Relaxed structures from a DFT study of Fe on Al's site at the As core of the 90° Shockley partial in AlAs (F-43m)

They can include metastable forms and reference structures, such as a clean host or a free molecule. Learned potentials proposed many of the starting structures, and made any amorphous part.

The defect in the dipole's cell (Al287As288Fe, charge -2, net moment 3 μB), relaxed in r2SCAN:
576
Lattice="19.6482 -19.728 0.0167 22.0094 19.728 -0.0284 0 0 16.0645" pbc="T T T"
As 20.429 -16.856 0.012
Al 22.726 -16.025 0.015
As 15.671 -13.57 0.011
As 22.63 -13.562 0.009
Al 17.993 -12.744 0.012
As 10.988 -10.271 0.023
As 17.974 -10.276 0.009
Al 20.296 -9.454 0.007
As 20.339 -6.991 0.007
As 27.233 -6.999 0.001
Al 22.659 -6.161 0.003
Al 29.542 -6.196 0.017
Al 8.612 -6.124 0.019
As 36.275 -3.798 0.007
As 8.519 -3.667 0.02
As 22.79 -3.699 0.002
As 29.615 -3.742 0.004
Al 3.813 -2.862 0.013
Al 18.212 -2.871 0.001
As 18.581 -0.429 -0.006
Al 1.101 0.414 0.018
Al 7.932 0.404 0.039
As 35.45 2.804 0
As 21.197 2.873 -0.005
Al 23.531 3.709 -0.008
Al 37.761 3.686 -0.013
Al 16.689 3.757 -0.001
As 30.641 6.124 0.039
As 16.755 6.198 0.006
As 23.638 6.17 -0.001
Al 19.052 7.001 0
Al 25.971 6.985 0.003
Al 32.983 6.958 -0.003
As 12.154 9.424 -0.012
As 19.068 9.452 0.006
As 26.001 9.452 0.001
Al 14.456 10.226 0.025
Al 21.368 10.283 -0.003
Al 28.329 10.282 0.012
As 21.324 12.741 -0.006
As 28.3 12.749 -0.004
Al 16.716 13.494 0.004
Al 23.63 13.568 -0.01
As 23.514 16.026 -0.02
Al 18.875 16.834 -0.014
As 3.441 -0.415 0.075
Al 30.639 3.628 0.051
As 14.428 12.666 0.067
Al 31.929 -2.947 0.202
Al 13.977 0.615 0.252
As 32.449 -0.551 0.593
Al 11.652 0.607 1.361
As 34.764 -0.594 1.832
As 12.26 -3.576 1.86
As 28.84 -0.467 1.93
Al 24.362 0.425 1.941
As 10.968 2.933 1.921
As 16.967 -16.85 2.014
Al 19.276 -16.021 2.02
As 19.169 -13.561 2.017
As 26.065 -13.523 1.991
Al 14.467 -12.774 2.019
Al 21.48 -12.739 2.015
As 14.472 -10.285 2.015
As 21.45 -10.278 2.012
As 28.338 -10.274 1.996
Al 16.808 -9.453 2.018
Al 30.654 -9.514 2.007
Al 9.829 -9.403 2.034
Al 23.758 -9.447 2.011
As 30.646 -7.084 2.01
As 16.855 -6.982 2.022
As 23.791 -6.991 2.009
As 9.842 -6.906 2.024
Al 19.193 -6.163 2.016
Al 26.102 -6.178 2.003
Al 12.192 -6.062 1.954
As 5.033 -3.667 2.029
As 19.329 -3.7 2.021
As 26.201 -3.72 1.997
Al 35.155 -2.999 2.029
Al 21.671 -2.862 2.006
Al 28.514 -2.921 1.999
Al 14.703 -2.818 1.987
As 22.01 -0.411 1.995
Al 17.546 0.407 2.033
Al 39.324 0.422 1.979
As 4.225 2.871 2.002
As 17.768 2.868 2.007
As 24.691 2.877 1.995
Al 34.185 3.555 2.009
Al 20.072 3.702 2.008
Al 27.065 3.673 1.993
Al 6.487 3.757 1.964
Al 13.234 3.796 1.971
As 27.141 6.149 2.009
As 34.144 6.068 2
As 13.295 6.231 2.005
As 20.18 6.162 2.009
Al 8.714 7.015 1.957
Al 15.604 6.99 2.013
Al 22.491 6.997 2.007
Al 29.488 6.964 2.046
As 15.612 9.431 2.029
As 22.523 9.46 2.007
As 29.513 9.454 2.023
Al 17.908 10.253 2.015
Al 24.841 10.289 2.007
As 17.869 12.702 2.018
As 24.811 12.755 2.002
Al 20.155 13.549 2.004
Al 27.132 13.596 2.006
As 20.041 16.004 1.992
Al 22.324 16.849 1.988
As 22 19.303 1.992
Al 32.936 -6.283 2.113
Al 7.358 -2.79 2.061
As 15.271 -0.423 2.064
Al 4.646 0.425 2.057
As 31.754 2.772 2.124
As 32.897 -3.856 2.233
As 7.027 -0.341 2.18
Al 31.12 0.363 2.396
As 11.795 -0.388 3.676
Al 11.202 -2.76 3.929
Al 27.715 0.41 3.891
Al 35.779 0.392 3.877
As 20.439 -16.852 4.027
Al 22.739 -16.024 4.029
As 15.675 -13.57 4.024
As 22.628 -13.567 4.023
Al 17.999 -12.744 4.024
Al 24.926 -12.74 4.016
As 10.99 -10.28 4.035
As 17.979 -10.28 4.022
As 24.886 -10.289 4.016
Al 20.3 -9.457 4.02
Al 27.19 -9.489 4.008
Al 13.314 -9.407 4.015
As 27.189 -7.051 4.013
As 20.345 -6.995 4.018
As 13.337 -6.913 3.995
Al 29.506 -6.328 4.018
Al 22.662 -6.161 4.015
Al 15.697 -6.125 4.028
Al 8.685 -6.007 4.035
As 29.496 -3.912 3.999
As 36.29 -3.777 4.049
As 15.802 -3.658 4.038
As 22.791 -3.702 4.011
As 8.716 -3.49 4.04
Al 3.794 -2.87 4.027
Al 18.186 -2.854 4.025
Al 25.114 -2.875 4.002
As 3.45 -0.418 4.021
As 25.403 -0.42 3.979
As 38.161 -0.424 3.953
Al 1.127 0.421 4.005
Al 14.091 0.391 4.038
Al 20.915 0.42 4.032
As 28.213 2.839 4.028
As 35.454 2.844 4.006
As 14.323 2.864 3.965
As 21.209 2.874 4.014
As 7.563 3.015 3.999
Al 16.622 3.686 4.006
Al 23.54 3.709 4.004
Al 37.784 3.69 3.99
Al 9.865 3.786 3.951
As 16.722 6.145 4.019
As 9.857 6.232 3.96
As 23.65 6.175 4.011
Al 32.99 6.95 4.013
Al 12.155 7.02 4.007
Al 19.026 6.97 4.015
Al 25.982 6.999 4.012
As 19.055 9.426 4.018
As 12.15 9.455 4.015
As 26.024 9.474 4.012
Al 14.464 10.215 4.044
Al 21.356 10.268 4.015
Al 28.355 10.323 4.021
As 21.317 12.727 4.011
As 28.361 12.812 4.009
Al 16.723 13.503 4.033
Al 23.621 13.559 4.007
As 23.501 16.016 3.997
Al 18.885 16.851 3.994
As 18.573 -0.412 4.084
Al 30.633 3.61 4.125
As 30.647 6.104 4.075
As 14.447 12.647 4.082
Al 31.716 -3.037 4.236
Al 8.048 0.616 4.272
As 31.197 -0.621 4.763
Al 10.368 0.605 5.383
As 28.892 -0.613 5.779
As 34.835 -0.478 5.93
As 10.979 2.939 5.938
As 16.957 -16.853 6.032
Al 19.273 -16.027 6.035
As 19.164 -13.565 6.035
As 26.063 -13.522 6.039
Al 14.508 -12.731 6.032
Al 21.477 -12.745 6.033
As 14.49 -10.256 6.02
As 21.444 -10.284 6.031
As 28.339 -10.273 6.018
Al 23.751 -9.456 6.023
Al 30.65 -9.495 6.042
Al 9.83 -9.407 6.042
Al 16.824 -9.443 6.028
As 16.869 -6.98 6.022
As 23.778 -7.002 6.026
As 9.841 -6.911 6.04
Al 19.204 -6.162 6.026
Al 26.091 -6.208 6.024
Al 12.189 -6.063 6.023
As 26.166 -3.757 6.021
As 5.011 -3.697 6.026
As 19.342 -3.704 6.021
As 12.249 -3.574 6.024
Al 28.481 -3.031 6.001
Al 21.683 -2.866 6.022
Al 35.131 -2.942 6.035
Al 7.323 -2.807 6.032
As 22.039 -0.418 6.029
Al 24.361 0.437 6.006
Al 39.323 0.419 5.956
As 4.215 2.877 6.028
As 17.743 2.864 6.02
As 24.681 2.888 6.019
Al 13.267 3.728 5.981
Al 20.06 3.692 6.016
Al 27.041 3.7 6.015
Al 34.279 3.681 6.045
Al 6.487 3.757 6.032
As 13.29 6.18 6.002
As 20.172 6.154 6.022
As 27.134 6.168 6.026
As 34.194 6.153 6.025
Al 8.716 7.01 5.98
Al 15.594 6.973 6.029
Al 22.486 6.988 6.018
As 15.609 9.419 6.049
As 22.519 9.45 6.02
As 29.51 9.464 6.033
Al 17.909 10.238 6.028
Al 24.837 10.277 6.019
As 17.879 12.685 6.029
As 24.802 12.739 6.013
Al 20.16 13.552 6.018
Al 27.121 13.575 6.01
As 20.045 16.012 6.005
Al 22.331 16.856 6.006
As 22.026 19.316 5.989
As 30.643 -7.059 6.05
Al 32.947 -6.29 6.103
Al 14.663 -2.795 6.064
As 6.754 -0.407 6.104
Al 4.48 0.415 6.066
Al 17.373 0.417 6.074
Al 29.48 6.98 6.058
As 32.91 -3.854 6.18
As 14.988 -0.349 6.187
As 31.945 2.826 6.158
Al 32.605 0.437 6.461
As 10.224 -0.404 7.682
Al 10.838 -2.784 7.938
Al 27.958 0.414 7.923
Al 35.958 0.385 7.909
As 20.432 -16.853 8.047
Al 22.729 -16.023 8.048
As 15.676 -13.561 8.046
As 22.632 -13.56 8.042
Al 18.001 -12.738 8.045
Al 24.921 -12.698 8.033
As 17.977 -10.272 8.042
As 24.898 -10.248 8.033
Al 20.3 -9.451 8.039
Al 13.323 -9.432 8.034
Al 27.21 -9.45 8.026
As 13.367 -6.955 8.01
As 20.342 -6.987 8.039
As 27.233 -6.997 8.035
Al 22.664 -6.158 8.036
Al 15.717 -6.15 8.033
As 36.278 -3.798 8.027
As 15.852 -3.693 8.028
As 22.799 -3.695 8.033
Al 3.818 -2.862 8.046
Al 18.213 -2.871 8.033
Al 25.127 -2.861 8.026
As 18.58 -0.428 8.026
As 25.563 -0.415 7.956
As 38.272 -0.435 7.986
Al 20.9 0.422 8.014
As 35.47 2.826 8.048
As 7.627 2.88 8.013
As 21.196 2.875 8.026
As 28.246 2.86 8.002
As 14.403 3.015 8.016
Al 23.528 3.712 8.025
Al 37.791 3.699 8.025
Al 9.882 3.769 7.953
Al 16.688 3.757 8.031
As 9.854 6.212 7.983
As 16.754 6.199 8.038
As 23.636 6.172 8.03
Al 12.16 6.987 8.011
Al 19.052 7 8.033
Al 25.968 6.987 8.035
Al 32.99 6.963 8.039
As 12.154 9.425 8.022
As 19.069 9.45 8.038
As 26.001 9.454 8.032
Al 21.369 10.281 8.03
Al 28.327 10.284 8.04
As 21.327 12.739 8.027
As 28.299 12.751 8.026
Al 16.721 13.485 8.03
Al 23.633 13.567 8.023
As 23.519 16.025 8.014
Al 18.884 16.828 8.015
As 10.989 -10.269 8.055
Al 29.545 -6.206 8.055
Al 8.612 -6.124 8.05
As 8.519 -3.666 8.052
As 29.609 -3.743 8.051
As 3.45 -0.414 8.11
Al 1.115 0.418 8.055
Al 7.933 0.405 8.072
Al 30.648 3.624 8.126
As 30.651 6.115 8.064
Al 14.458 10.222 8.058
As 14.43 12.664 8.102
Al 31.932 -3.013 8.253
Al 13.975 0.616 8.285
As 32.479 -0.605 8.751
Al 11.652 0.607 9.394
As 34.772 -0.617 9.803
As 12.26 -3.575 9.892
As 26.065 -13.523 10.024
Al 21.481 -12.737 10.049
As 14.474 -10.282 10.049
As 21.452 -10.277 10.045
As 28.337 -10.274 10.03
Al 30.652 -9.514 10.043
Al 23.759 -9.445 10.045
As 23.793 -6.989 10.042
Al 19.194 -6.161 10.048
Al 26.105 -6.175 10.041
Al 12.193 -6.061 9.987
As 26.207 -3.716 10.035
Al 21.674 -2.86 10.037
Al 14.703 -2.817 10.019
As 28.863 -0.463 9.984
As 22.02 -0.41 10.018
Al 24.375 0.427 9.968
Al 39.328 0.427 10.011
As 4.226 2.871 10.036
As 10.967 2.933 9.954
As 17.768 2.869 10.039
As 24.694 2.878 10.02
Al 20.072 3.703 10.041
Al 27.068 3.675 10.037
Al 6.488 3.757 9.998
Al 13.234 3.796 10.003
As 34.146 6.075 10.04
As 13.295 6.231 10.037
As 20.18 6.162 10.042
As 27.141 6.151 10.036
Al 8.714 7.015 9.991
Al 15.604 6.989 10.046
Al 22.49 6.997 10.041
As 22.524 9.46 10.041
As 29.513 9.459 10.047
Al 17.909 10.25 10.046
Al 24.841 10.289 10.04
As 17.87 12.699 10.046
As 24.812 12.754 10.035
Al 20.157 13.546 10.035
Al 27.132 13.596 10.038
As 20.043 16.002 10.022
Al 22.326 16.848 10.019
As 22.001 19.303 10.019
As 16.971 -16.847 10.055
Al 19.281 -16.019 10.056
As 19.17 -13.559 10.052
Al 14.47 -12.77 10.057
Al 16.809 -9.452 10.052
Al 9.83 -9.4 10.068
As 30.643 -7.083 10.051
As 16.856 -6.98 10.054
As 9.843 -6.905 10.056
As 5.034 -3.668 10.063
As 19.332 -3.698 10.051
Al 35.145 -3.047 10.053
Al 28.52 -2.916 10.06
Al 7.359 -2.79 10.095
As 15.271 -0.422 10.096
Al 4.649 0.425 10.094
Al 17.546 0.408 10.065
Al 34.182 3.565 10.065
Al 29.486 6.972 10.072
As 15.612 9.431 10.063
Al 32.936 -6.297 10.153
As 7.029 -0.341 10.214
As 31.756 2.781 10.178
As 32.886 -3.871 10.293
Al 31.121 0.381 10.541
As 11.795 -0.388 11.709
Al 24.926 -12.74 12.048
As 24.886 -10.288 12.049
Al 27.191 -9.485 12.042
Al 13.314 -9.405 12.05
As 27.192 -7.047 12.049
As 13.338 -6.911 12.027
Al 22.661 -6.161 12.048
As 22.79 -3.702 12.042
Al 25.112 -2.872 12.041
Al 11.203 -2.759 11.962
As 25.401 -0.418 12.004
As 38.135 -0.429 11.953
Al 1.121 0.42 12.039
Al 27.721 0.402 11.964
Al 35.737 0.38 11.978
As 14.324 2.864 11.997
As 21.211 2.873 12.043
As 7.563 3.015 12.032
Al 16.623 3.686 12.039
Al 23.543 3.706 12.036
Al 37.766 3.682 12.029
Al 9.864 3.786 11.984
As 9.857 6.231 11.993
As 23.652 6.173 12.042
Al 12.155 7.019 12.04
Al 19.026 6.971 12.048
Al 25.985 6.998 12.045
As 12.149 9.453 12.049
As 26.025 9.474 12.044
Al 21.356 10.268 12.048
As 21.315 12.728 12.044
As 28.361 12.811 12.041
Al 23.62 13.559 12.04
As 23.499 16.016 12.03
Al 18.878 16.848 12.02
As 20.439 -16.853 12.062
Al 22.738 -16.025 12.063
As 15.67 -13.576 12.059
As 22.628 -13.567 12.056
Al 17.993 -12.748 12.058
As 10.991 -10.276 12.068
As 17.977 -10.283 12.055
Al 20.299 -9.458 12.053
As 20.344 -6.996 12.051
Al 29.507 -6.309 12.059
Al 15.697 -6.125 12.06
Al 8.686 -6.007 12.068
As 29.507 -3.895 12.052
As 36.289 -3.787 12.076
As 15.803 -3.657 12.069
As 8.716 -3.49 12.073
Al 3.792 -2.871 12.06
Al 18.187 -2.854 12.056
As 3.446 -0.419 12.053
As 18.577 -0.412 12.112
Al 14.092 0.391 12.071
Al 20.92 0.419 12.059
As 28.214 2.842 12.057
As 35.434 2.834 12.053
As 16.722 6.145 12.052
As 30.637 6.132 12.095
Al 32.987 6.953 12.058
As 19.054 9.427 12.052
Al 14.464 10.214 12.078
Al 28.356 10.323 12.052
As 14.447 12.644 12.121
Al 16.722 13.497 12.061
Al 30.632 3.647 12.191
Al 31.716 -2.97 12.295
Al 8.048 0.616 12.307
As 31.328 -0.563 12.841
Al 10.368 0.605 13.416
As 28.884 -0.599 13.835
Al 28.464 -2.99 14.039
As 34.817 -0.515 13.984
Al 24.358 0.432 14.038
Al 39.287 0.407 13.987
As 10.98 2.938 13.97
As 24.68 2.884 14.05
Al 13.267 3.728 14.014
Al 20.063 3.691 14.048
Al 27.042 3.695 14.048
As 13.29 6.179 14.034
Al 8.715 7.01 14.013
Al 22.488 6.986 14.05
As 24.802 12.739 14.046
Al 27.12 13.573 14.044
As 20.037 16.014 14.036
Al 22.322 16.857 14.036
As 22.005 19.315 14.014
As 16.947 -16.861 14.064
Al 19.262 -16.034 14.067
As 19.16 -13.57 14.068
As 26.062 -13.523 14.071
Al 14.493 -12.739 14.066
Al 21.472 -12.748 14.065
As 14.487 -10.26 14.053
As 21.441 -10.287 14.063
As 28.339 -10.274 14.05
Al 23.748 -9.458 14.055
Al 30.648 -9.493 14.074
Al 9.83 -9.405 14.076
Al 16.82 -9.446 14.061
As 30.643 -7.06 14.082
As 16.867 -6.982 14.055
As 23.774 -7.005 14.058
As 9.842 -6.909 14.072
Al 32.942 -6.271 14.137
Al 19.202 -6.163 14.058
Al 26.085 -6.205 14.058
Al 12.19 -6.062 14.056
As 26.16 -3.761 14.056
As 5.009 -3.699 14.059
As 19.34 -3.705 14.053
As 12.25 -3.573 14.056
Al 21.68 -2.867 14.053
Al 35.145 -2.927 14.07
Al 7.322 -2.807 14.064
Al 14.664 -2.795 14.096
As 6.751 -0.408 14.137
As 22.035 -0.42 14.058
Al 4.477 0.414 14.099
Al 17.378 0.416 14.105
As 4.215 2.876 14.06
As 17.745 2.864 14.052
Al 34.191 3.637 14.084
Al 6.487 3.756 14.065
As 34.187 6.132 14.058
As 20.174 6.154 14.054
As 27.134 6.166 14.058
Al 15.594 6.973 14.062
Al 29.48 6.987 14.093
As 15.609 9.418 14.083
As 22.52 9.449 14.053
As 29.509 9.47 14.067
Al 17.907 10.241 14.061
Al 24.838 10.276 14.052
As 17.874 12.688 14.064
Al 20.154 13.555 14.05
As 32.917 -3.848 14.213
As 14.991 -0.348 14.219
As 31.87 2.815 14.166
Fe 32.63 0.472 14.495
As 10.223 -0.404 15.715
Al 27.93 0.399 15.913
As 13.366 -6.956 16.042
Al 10.838 -2.784 15.97
As 25.533 -0.415 16.003
As 38.26 -0.436 16.029
Al 35.918 0.346 15.955
Al 20.901 0.42 16.047
As 7.628 2.88 16.045
As 28.234 2.851 16.037
As 14.404 3.014 16.048
Al 9.882 3.769 15.985
As 9.854 6.212 16.015
Al 12.16 6.986 16.043
Al 24.919 -12.699 16.065
As 24.897 -10.25 16.065
Al 13.321 -9.433 16.065
Al 27.209 -9.45 16.057
Al 15.716 -6.151 16.065
As 15.851 -3.693 16.061
Al 25.114 -2.859 16.055
